We ran r2SCAN+SOC on As substituting for Ge in SrRh2SiGe (I4mm) (1 in 5) and found that its substitution energy E_sub is -0.2 eV. When Au_Zn (site 2 of 2) in CdHgZnS3 (Pmm2) (1 in every 4 substituted) is calculated with r2SCAN+D3(BJ)-ATM, the substitution energy E_sub is 2.8 eV. We ran mBEEF on Se substituting for Te (site 3 of 3) in SnPt3S5Te3 (P1) (1 in 6) (remark: doubtful: it includes the strain energy of another functional's geometry) and found that its substitution energy E_sub is 0.0 eV. We ran DFT (r2SCAN) on Sc_Hf in SrHfPt (P4/nmm) (1 in every 8 substituted) and found that its substitution energy E_sub is -0.2 eV.